First-principles data

ωB97X-D3(BJ) run on gas-phase protonolysis TS for TiCl4 + (CH3)2NNH2 → Ti(CH3N(CH3)NH)Cl3 + HCl, along the singlet reaction coordinate finished: magnitude of ν_imag = 825 1/cm, Hirshfeld fragment charge (first reactant) = -0.35 e
transition-state theory on RPBE//r²SCAN+rVV10 run on bare In0.5Ga0.5P(110), reaction PH3(g) → PH2* + H* (dissociative adsorption; PH2 goes to the Ga atom and H to the P atom) at two bonded surface atoms (bare Ga and bare P), surface cell area 1.36 nm² (remark: r2SCAN+rVV10 missed its lab check on barriers; one random arrangement of the alloy) finished: log rate (base 10, s⁻¹ per free site) with the gas at 1 Torr as the initial state, at 400 °C = -4.6, log rate (base 10, s⁻¹ per free site) with the gas at 1 Torr as the initial state, at 550 °C = -3.2, log rate (base 10, s⁻¹ per free site) with the gas at 1 Torr as the initial state, at 700 °C = -2.2